Within ωB97X-D3(BJ), gaseous Ta(allyl)Cl4⁻ (doublet, anion of: (allyl)tetrachlorotantalum) is found to have a smallest Cl-Ta-allyl angle of 92 degrees and a largest Cl-Ta-allyl angle of 119 degrees.